HSE06 run on cubic Bi4 Ce3 Pd3 [I-43d] finished: formation energy = -1.05 eV atom⁻¹